DFT results

Crystal & Space group & System & Method & Remark & Maximum zone-center phonon frequency (no LO-TO splitting) [cm-1] \\
\hline
trigonal Ga$_2$In$_2$PSb$_3$ & P3m1 & keeping the In$_2$Ga$_2$AsSb$_3$ lattice & PET-MAD-S 1.6 (machine-learned potential) & without LO-TO splitting & 306 \\
tetragonal AgAu$_2$In$_2$Ni & P$\bar{4}$m2 & - & HSE06 & without LO-TO splitting & 165 \\
Mg8 S1 Se1 Te6 & Pm, no. 6 & under uniaxial strain of -2% in the [010] direction & PBEsol & without LO-TO splitting & 318 \\
cubic AgBrI$_3$Na$_3$ & Pm$\bar{3}$m & - & r2SCAN & without LO-TO splitting & 160 \\
BaGaAlSe4 & P4/nbm & +1.5% biaxial strain in the (001) plane, other dimensions held & PBEsol & without LO-TO splitting & 389 \\
tetragonal Cd$_3$Se$_2$Te & I$\bar{4}$m2 & - & PBEsol & without LO-TO splitting & 179 \\
tetragonal Ru$_3$ScTa$_2$ & P4/mmm & - & PBEsol & without LO-TO splitting & 272 \\
hexagonal AsAuSr & P6$_3$/mmc & - & PET-OMat-S (machine-learned potential) & without LO-TO splitting & 150 \\
cubic Co$_2$GaGe & Fm$\bar{3}$m & (001)-plane biaxial strain: +3% & MACE-MPA-0 (machine-learned potential) & without LO-TO splitting & 210 \\
tetragonal GaSnV$_4$ & P4/mmm & keeping the V$_4$GaGe lattice & SevenNet-l3i5 (machine-learned potential) & without LO-TO splitting & 337 \\
tetragonal AlCo$_2$Ni & P4/mmm & - & BEEF-vdW & without LO-TO splitting & 339 \\
orthorhombic FHO & P2$_1$2$_1$2$_1$ & under 3 GPa & r²SCAN+D3(BJ) & without LO-TO splitting & 3383 \\
hexagonal LaPtTe & P$\bar{6}$m2 & - & r2SCAN & without LO-TO splitting & 174 \\
ScIr2Ga & Fm-3m & - & PBEsol & without LO-TO splitting & 289 \\
orthorhombic AsMoN & Cmc2$_1$ & - & PBEsol & without LO-TO splitting & 627 \\
NiCu2Zn & Fm-3m & - & HSE06 & without LO-TO splitting & 236 \\